DFT results

| formula | system | functional | remark | log10 of the first-order rate constant for reaction of the adsorbed species, in s⁻¹, at 250 °C |
|---|---|---|---|---|
| amorphous SiO2 surface bearing 4.1 OH groups per nm² | reaction O-[C5H13O2Si]* + Ru(EtCp)(dmpd) → O-Ru(EtCp)* + [C5H13O2Si]dmpd (Ru(EtCp)(dmpd) = (2,4-dimethylpentadienyl)(ethylcyclopentadienyl)ruthenium) at a full inhibitor layer of trimethoxy(propyl)silane (bound by Si(nPr)(OMe)3 + H* → SiC5H13O2* + CH4O; 2.8 per nm²), less one molecule per cell,, in-plane cell area 1.45 nm², pressure of the gas 10 Pa | transition-state theory on rev-vdW-DF2//r²SCAN+rVV10 | not checked against measurements; a higher saddle may lie on the way; from a constrained structure, not a true saddle; one patch of a glass that a learned potential made; the slab has a lower form; with estimated vibrations | -15.4 |